DFT results

We ran HSE06 on BaCoTe2O8 [C2/m] and found that its volume is 16.8 Å³ per atom.

When a sheet of CdBr2 [R-3m] (3 layers) is calculated with r²SCAN+D3(BJ), the ionization potential is 7.58 eV.

We ran SCAN+rVV10 on Te substituting for Ru in FeSi-type RuSi [P213] (1 in 16) and found that its calculated gap between filled and empty levels is 0.000 eV.

When silicon on the gallium site (site 2 of 3) in Ga3AlBAs5 [No. 8] (1/15 substitution) is calculated with PBEsol, the calculated widest gap near the Fermi level is 0.593 eV and the calculated gap between filled and empty levels is 0.000 eV.

We ran r2SCAN on Ta substituting for Cu in stannite Cu2HgSnSe4 [I-42m] (1 in 8) and found that its lattice constant a is 5.890 Å, its lattice constant c is 11.89 Å, its mean distance from the doped site to its 4 nearest neighbours is 2.437 Å and its change in volume per atom is 4.455 %.

When Au substituting for Ir in IrAg2CuAl4 [P3m1] (1 in 4) is calculated with r²SCAN+rVV10, the density of states within about 0.4 eV of the Fermi level is 0.202 states/eV per atom.

We ran rev-vdW-DF2 on TaTe2 [Cm] and found that its density of states within about 0.4 eV of the Fermi level is 0.629 states/eV per atom.

When Cs3RbPb4Br12 [No. 229] is calculated with mTASK, the hole mass (harmonic mean over directions) is 0.211 m_e.